Pt<sub>3</sub>Si [P4/mbm]; r2SCAN; average Bader charge of Pt -0.50 e; average Bader charge of Si 1.51 e
NaTlMgI4 [P21/m]; r2SCAN+rVV10; average Bader charge of Na 0.88 e; average Bader charge of Tl 0.65 e; average Bader charge of Mg 1.64 e; average Bader charge of I -0.79 e
Ho<sub>3</sub>Ir [Pnma]; r2SCAN; average Bader charge of Ho 0.97 e; average Bader charge of Ir -2.90 e
Sc<sub>6</sub>Mg<sub>2</sub>CO [Fm-3m]; r2SCAN; average Bader charge of Sc 1.08 e; average Bader charge of Mg -1.17 e; average Bader charge of C -2.54 e; average Bader charge of O -1.59 e